Calculated properties

Q: What does LDA give for monoclinic TlTeO2F [Cm, No. 8]?
A: The V/N is 17.1 Å³/atom.